DFT results

[PBEsol] lutetium phosphate [P4/nbm, #125]: lowest optical phonon at the zone centre (negative if imaginary) = 102.2 cm⁻¹, mean electronic relative permittivity = 3.781, long-wavelength refractive index (mean over directions) = 1.944, birefringence (extraordinary less ordinary index) = -0.016 [lab value: LuPO4 (I41/amd): refractive index = 1.855 (at 589 nm, along c)]
[r²SCAN] HfMoSi [Fmmm, #69]: resistivity at 300 K = 51.5 μΩ cm
[r²SCAN+SOC] Ag2FrRbTe2 [P-3m1, #164]: volume = 36.8 Å³/atom
[LAK] AsHfPZr [R3m, #160]: volume = 19.6 Å³/atom
[LDA] platinum [Cmcm, #63]: density of states within about 0.2 eV of the Fermi level = 1.696 states/eV per atom, mean Fermi velocity = 4.092 10⁵ m/s
[OFR2] MnRu [Pmma]: density of states within about 0.4 eV of the Fermi level = 1.088 states/eV per atom
[r²SCAN] platinum monoboride [Pnma, #62], at the lattice parameters of NiB: density of states within about 0.2 eV of the Fermi level = 0.225 states/eV per atom
[HSE06] AuNb [Cmme, #67]: volume = 17.5 Å³/atom
[MS-B86bl] Ge3Sn2 [R-3m, #166]: density of states within about 0.2 eV of the Fermi level = 0.080 states/eV per atom
[r²SCAN] Ba2O5Sc2 [P4/mmm, #123], at a pressure of 9 GPa: calculated smallest direct gap = 1.991 eV
[r²SCAN] AlZn4 [Cmmm, #65], at the lattice parameters of Au4Al: calculated band gap = 0.00 eV
[vdW-DF3-opt1] Ag2SnBr6 [R-3], at 4 GPa: calculated smallest direct gap = 0.973 eV
[HLE16] CaPbSr2Te4 [P2/m, #10]: mean electronic relative permittivity = 6.269, long-wavelength refractive index (mean over directions) = 2.504
[r²SCAN] potassium phosphide [P63/mmc, #194], biaxially strained by +3.6% in the (0001) plane: lattice constant a = 5.881 Å, lattice constant c = 9.948 Å, density = 1.653 g/cm³, mean distance to the nearest neighbour = 3.302 Å, shortest distance from K to its first shell of neighbours = 3.270 Å, longest distance from K to its first shell of neighbours = 3.799 Å [lab value: unstrained K3P (Na3As type, P63/mmc): a = 5.69, c = 10.05 Å]
[HSE06] Cl4Cs2Yb [I4/mmm, #139], at a pressure of 1.5 GPa: calculated band gap = 2.89 eV
[PBEsol+DMFT] 1T-vanadium disulfide [P-3m1, #164]: largest lasting moment of a d shell in the paramagnet = 0.455 μB, largest instantaneous moment of a d shell = 1.837 μB, mass enhancement of the quasiparticles = 1.442